Q: What does ωB97X-D3(BJ) give for the gas-phase oxidative addition RhCp(CO) + HBr → RhHCpBr(CO)?
A: The Br-H distance (broken bond, in the product) is 2.74 Å, the Br-H Mayer bond order (broken bond, in the product) is 0.00, the Rh-Br distance (new bond in the product) is 2.45 Å, the Rh-Br Mayer bond order (new bond in the product) is 0.86, the Rh-H distance (new bond in the product) is 1.54 Å and the Rh-H Mayer bond order (new bond in the product) is 0.85.